r²SCAN gives TiGa2BaO6 [P3m1] an E_form of -2.71 eV per atom.